Computed values

Compound & Symmetry & Method & Remark & Result \\
\hline
Ba2 Co4 Ge5 & Cmcm & DFT-PBE & - & volume 18.4 Å³ per atom \\
fcc Ta & - & optB86b-vdW & doubtful: the cell is unstable against strain in DFT & elastic constant C11 109.6 GPa; elastic constant C12 241.6 GPa; elastic constant C44 53.60 GPa \\